Simulation summary

Crystal; Symmetry; System; Functional; Remark; Result
bare GaN(10-10); -; "surface Ga atom (bonded to 3 N, and to F of the adsorbate; 0.1 Å below the adsorbate-free surface's top heavy atom) beside intact adsorbed BF3, coverage 1.01 per nm²"; r2SCAN on r2SCAN+rVV10 geometries; partly dissociated, with a bond stretched by over 18%; "ground-state partial charge on Ga from Bader analysis 1.68 e; Bader charge on core-ionised Ga, counting the hole's positive charge 2.00 e"
Pd₂Si (palladium silicide); P6̄2m, no. 189; Re diffusion via vacancies, Pd-site substitutional–vacancy pair, vacancy also on the Pd site; optB86b-vdW on r2SCAN geometries; "not checked against measurements; activation energies built on it missed their lab check"; "diffusion barrier along [001] 1.53 eV; upper bound on the 3D migration barrier 1.84 eV; highest transition-state energy among the impurity hops, referenced to the ground-state impurity–vacancy complex 1.53 eV"
the reaction SiH4* → SiH3* + H* on Si-terminated Mo3Si(110) precovered with 7.4 Br per nm²; -; 1.35 nm² cell; rev-vdW-DF2; "this method missed its lab check on clean surfaces' barriers; the layer rearranges into a higher form than its reference, and a lower one may exist; an adsorbed state may be short-lived"; Ea of the reverse step, with the products adsorbed apart as the reference 0.35 eV
third transition state for cleavage of the Si–O bond in the SiO₂ cluster model Si(OSiH₃)F₂-OSiH₃ by OH⁻ in aqueous solution; -; "6 further explicit waters, etchant at 1 mol/L, associative path; at this point: 2 H transfers"; B3LYP-D4/C-PCM; -; "r(Si–O_leaving) 1.799 angstrom; unsigned wavenumber of the imaginary mode 713 1/cm"
α-cristobalite SiO₂(101) surface with 4.9 single silanol groups per nm²; -; "band of the antisymmetric Al-C stretch of CH3 bonded to two Al (mixed with the symmetric Al-C stretch of CH3 bonded to Al; one mode per cell) at the reacting site after the step O-SiMe3* + Al2Me6 → O-Al2Me5* + SiMe4 (earlier: SiMe3(NMe2) binds at O-H and loses NMe2 as HNMe2), slab model with a cell area of 1.6 nm²"; rev-vdW-DF2; "not checked against measurements; the product may have lower forms"; integrated IR absorption intensity per cell, polarised along the surface normal 2.1 km/mol
HfZrO4; Pc; W on Hf's site next to a vacancy of O, polar orthorhombic phase, Hf and Zr in alternate (001) planes, charge -1, spin 1/2, on the O site with 1 Hf and 2 Zr at a mean 2.11 Å, about C1 symmetry, nucleus: Zr with 7 O at 2.03 to 2.32 Å, 3.44 Å from the atom with the most spin; HSE; "hardly checked against measurements for such a metal; this charge is never the stable one; the ground state is unsure; the isotropic part is numerically unsure by about 3 MHz; the isotropic part lacks core polarization"; isotropic component of the ⁹¹Zr hyperfine tensor -7.21 MHz
Al(CH₃)₂Cl + HBr → Al(CH₃)₂Br + HCl TS (protolysis, gas phase); -; along the singlet reaction coordinate; ωB97X-D3(BJ); -; "length of the Al-Cl bond being cleaved 2.31 angstrom; order of the breaking aluminum-chlorine bond from Mayer analysis 0.68; length of the H-Br bond being cleaved 1.66 angstrom; order of the breaking hydrogen-bromine bond from Mayer analysis 0.51; forming Al–Br bond length 2.52 angstrom; Mayer bond order of the incipient Al···Br bond 0.57"
wet-etch step in which aqueous F⁻ breaks the Sc-O bond of the Sc₂O₃ cluster model ScF₂(H₂O)-OSc(OH)₂(H₂O); -; 3 additional explicit water molecules, 1 M etchant, pathway in which the metal first binds the incoming group; ωB97M-V/C-PCM//B3LYP-D4; "this method missed its lab check; includes the metal's uptake of water; the metal may hold too few waters; forms with a further bridge, which can be much lower, were left out"; "complexation free energy at 25 °C (reactant complex minus separated reactants) -112.6 kJ mol⁻¹; free energy of intermediate 1 (bond not yet cleaved, new ligand other than water bound to the metal) at 25 °C with respect to the separated reactants -148.5 kJ mol⁻¹; ΔG‡ of TS2 (2 H transfers) measured from the separated reactants at 25 °C -94.9 kJ mol⁻¹; G(INT2) − G(separated reactants) at 25 °C (bond intact, new non-aqua ligand on the metal) -96.9 kJ mol⁻¹; relative Gibbs energy of TS3 (Sc-O scission, 25 °C, separated reactants = 0) -94.5 kJ mol⁻¹"
reaction Ru(C6H6)(chd)* + O* → Ru(cyclo[CH2CHCHCHCHCH])(C6H6)* + OH* on Ru(10-15) precovered with 5.9 O per nm²; -; 1.69 nm² cell, chd: 1,3-cyclohexadiene; harmonic transition-state theory on r2SCAN+rVV10//rev-vdW-DF2; "the same calculation in rev-vdW-DF2 missed its lab check on clean surfaces' barriers; the layer rearranges into a higher form than its reference, and a lower one may exist; an adsorbate's ring lies on the surface, and has nearly left its metal; the barrier may be far too high, as the path may not begin at the reactant's lowest pose; the search may have missed a lower arrangement of the layer; may be too fast, as any rise to the separated fragments isn't counted"; "common logarithm of the rate constant of the forward reaction in s⁻¹ per site, at 200 °C and unit coverages -4.3; common logarithm of the rate constant of the forward reaction in s⁻¹ per site, at 300 °C and unit coverages -1.2; common logarithm of the rate constant of the forward reaction in s⁻¹ per site, at 400 °C and unit coverages 0.9"
MgO; Fm-3m; Sc on Mg's site, charge +1; PBEsol (partly with r2SCAN force constants) + T-matrix; "not checked against measurements; the defect's scattering is probably a little low; a charged defect's resonance can depend on the cell's size"; lowest resonance frequency in phonon scattering from the phase shifts, including broad resonances 11 THz
O₃* → O₂* + O* on Rh(211) already carrying 5.6 × 10¹⁴ Cl adatoms/cm²; -; periodic surface cell of 1.07 square nanometres; rev-vdW-DF2; "this method missed its lab check on clean surfaces' barriers; an adsorbed state may be short-lived; no saddle, as the path falls straight to the products; a reactant or product has no intact minimum"; ΔE from the separately adsorbed products to the top of the proposed path 1.30 eV
amorphous HfO₂ with 6.7 F atoms/nm²; -; "C atom (bonded to 3 H and Al; C-Al 1.93 Å) of intact adsorbed AlMe2Cl, adsorption density 0.84 nm⁻²"; HSE06 ΔSCF on r2SCAN+rVV10 geometries; "its lab check passed, but had no case like this; one small patch, and a learned potential made the glass; the surface is metastable, as it has a lower form"; C 1s BE (vs. E_vac of the adsorbate-free surface, one-point calibration to experiment) 288.31 eV
ceria (CeO₂); Fm3̄m, no. 225; Kᵢ; HSE; "a lower state may be missing; this method missed its lab check on levels"; full width at half maximum of the emission band at 300 K for hole capture at charge 0 0.58 eV
gallium zinc oxide (amorphous, 1 Ga per 1 Zn); -; "Ga atom (neighbours O at 1.80, 1.84, 1.87 and 1.91 Å; nearest metal Zn at 3.09 Å; 4.81 Å from the defect) at an O vacancy holding one H (charge 0; as H on metal; the missing O was bonded to 3 Ga; nearest metals Ga at 1.6 Å, Ga at 2.0 Å, Ga at 2.1 Å, Zn at 3.2 Å and Zn at 3.3 Å)"; LAK on r2SCAN geometries; "a learned potential made the glass; it may ionize in a larger cell; this form is never the stable one in HSE06"; "atomic s spin population ρs in the PAW sphere 0.002 electrons; p-orbital spin population in the atom's PAW sphere 0.002 electrons; nd↑ − nd↓ in the atom's PAW sphere 0.001 electrons"
gallium zinc oxide (amorphous, 1 Ga per 2 Zn); -; "Zn atom (bonded to 4 O; 2.55 Å from the defect) at interstitial H (charge +1; as a hydroxyl; nearest metals Ga at 2.4 Å, Zn at 2.5 Å, Zn at 2.5 Å, Zn at 2.7 Å and Zn at 2.7 Å)"; r²SCAN; "such values missed their lab check; a learned potential made the glass; includes a lasting rearrangement of the glass"; "zinc-67 quadrupolar coupling C_Q 24.2 MHz; quadrupolar asymmetry parameter ηQ 0.23"
nickel cyclo[C(CHCH₃)CHCHCHCH] species on Al-terminated NiAl(100); -; -; rev-vdW-DF2; -; "Bader charge on the adsorbate (net) -2.97 e; work-function difference between the surface with and without the adsorbate, one adsorbate per 1.0 nm² -0.43 eV; highest unscaled harmonic adsorbate frequency ω_max 3111 1/cm"
Ta2C; P-3m1; V migration by the vacancy mechanism, on Ta's site, paired with a vacancy of Ta; PBEsol on r2SCAN geometries; "not checked against measurements; activation energies built on it missed their lab check"; "activation energy for migration within the (001) plane 3.26 eV; upper bound on the 3D migration barrier 4.69 eV; highest transition-state energy among the impurity hops, referenced to the ground-state impurity–vacancy complex 3.23 eV"
TiSi2; Fddd; free-standing 0.87 nm thick (111) film, with a the shortest axis and c the longest, 14 atomic layers, both faces Si-terminated and cut 0.28 Å above the next Si layer, with 4.4 O atoms/nm² adsorbed in an ordered layer on the top face, 300 K, current along [10-1]; RPBE on rescaled r2SCAN geometries; "not checked against measurements; partly reconstructed from the ideal cut"; "ballistic electrical conductance per unit width with a rigid -0.2 eV shift of the Fermi level 4.09 G₀/nm; ballistic electrical conductance per unit width with a rigid -0.1 eV shift of the Fermi level 4.02 G₀/nm; ballistic electrical conductance per unit width with a rigid +0.1 eV shift of the Fermi level 3.23 G₀/nm; ballistic electrical conductance per unit width with a rigid +0.2 eV shift of the Fermi level 3.20 G₀/nm"
BN (boron nitride); F4̄3m, no. 216; V_N–S_N center, charge +1, spin 1/2, about Cs symmetry, nucleus: S with 4 B at 1.79 to 1.87 Å, part of the defect, 2.95 Å from the atom with the most spin; HSE; a lower, rearranged state exists; "³³S quadrupolar coupling constant CQ -3.92 MHz; electric field gradient asymmetry parameter 0.36; site spin magnetisation (Voronoi-cell integration) 0.017 electrons; s contribution to the site's PAW-sphere spin magnetisation 0.002 electrons; p-orbital spin population in the atom's PAW sphere 0.012 electrons; atomic d spin population ρd (PAW sphere) -0.001 electrons"
indium gallium oxide (amorphous, 2 In per 1 Ga); -; "O atom (bonded to 3 In and 1 Ga; 3.00 Å from the defect) at an O vacancy (charge 0; the missing O was bonded to 1 In and 2 Ga; nearest metals Ga at 1.5 Å, In at 2.1 Å, Ga at 2.1 Å, In at 3.0 Å and In at 3.5 Å)"; HSE06 on r2SCAN geometries; "such values missed their lab check; a learned potential made the glass"; ¹⁷O quadrupole coupling constant (C_Q) -2.58 MHz
gaseous Ir(NH2)2; -; name: diamidoiridium; binary-encounter-Bethe (BEB) theory on G0W0 levels//ωB97X-D3(BJ); not checked against measurements; "σ_ion (total, electron impact, 50 eV) 13.1 Å²; σ_ion (total, electron impact, 70 eV) 13.6 Å²; σ_ion (total, electron impact, 100 eV) 13.2 Å²; σ_ion (total, electron impact, 200 eV) 10.5 Å²; σ_ion (total, electron impact, 500 eV) 6.18 Å²; σ_ion (total, electron impact, 1000 eV) 3.75 Å²"
reaction TaCp2(NH)* → TaCp2* + NH* on N-terminated ε-TaN(10-11); -; -; harmonic transition-state theory on rev-vdW-DF2; this method missed its lab check on barriers; "log₁₀ of the forward rate constant kf (s⁻¹) at 200 °C 4.2; log₁₀ of the forward rate constant kf (s⁻¹) at 300 °C 5.7; log₁₀ of the forward rate constant kf (s⁻¹) at 400 °C 6.9; lg(k_rev/s⁻¹) at 300 °C, site-normalised, unit coverages 1.8"
amorphous phase of Hf₂Si₂O₅N₂; -; reaction Hf-O + HCl → Hf-Cl + H-O of one molecule with one Hf-O bond, at one 2.02 Å bond picked for a low transition state, with the attacked Hf bonded to 3 O and 2 N, and the leaving O to 1 Si and 1 Hf at an angle of 104° to the bond; r2SCAN+rVV10; "not checked against measurements; a learned potential made the glass; the search is unsure in glasses with a metal"; insertion energy of the intact molecule from the gas phase to a site beside the bond in the empty glass 0.13 eV
α-antimony telluride; -; Cu_Sb, each chemical potential set to the energy per atom of the pure element; HSE; "an unsure finite-size correction; not checked against measurements"; "midgap formation energy -0.34 eV; defect formation energy at the valence band maximum (q = -2) 0.13 eV"